First-principles data

Crystal; Symmetry; Method; Remark; Energy relative to the Imma ordering [meV atom⁻¹]
ordered PbSe0.5Te0.5; No. 227; HSEsol; doubtful: it includes the strain energy of another functional's geometry; -13.88